DFT results

* NaAcS₂ [P2/m]: PBEsol net magnetization 0.00 μB per atom